At the revPBE level, a free-standing 2D crystal of nickel phosphorus trisulfide (remark: not the ground state) shows an ionization energy of 5.32 eV.

According to r2SCAN, Ru2FeV (Fm-3m) has a DOS within ~0.2 eV of EF of 0.372 states/eV per atom, a Fermi-surface average of vF of 4.287 10⁵ m/s, a degree of spin polarisation around EF of -28.16 % and a maximum local spin moment of 3.301 μB.

At the PBEsol level, NiAuCu2In2 (P3m1) shows a lattice parameter a of 4.390 Å, a unit-cell parameter c of 5.422 Å, a density of 11.24 g/cc and a mean nearest-neighbour distance of 2.621 Å.

At the r²SCAN+rVV10 level, ordered Si2.5Sn0.5C2 (R3m) (at 4.5 GPa) shows a DOS within ~0.2 eV of EF of 0.205 states/eV per atom.